Compound & Theory & log₁₀ of the valence-band hole concentration in cm⁻³ & Supersaturation (μ − μ_sat) [eV] \\
\hline
aluminum-doped 4H-SiC with a doping concentration of 10^17.55 cm⁻³, grown at 1500 °C and anion share 0.8 & r2SCAN & 17.13 & -1.43 \\